Simulation summary

When Ga3BN2P2 [Pm, monoclinic] is calculated with PBEsol, the average distance from the P site to its first coordination shell is 2.726 Å.
We ran r²SCAN on Sr3Mg2P4 [C2/m, monoclinic] and found that its average distance from the P site to its first coordination shell is 2.525 Å.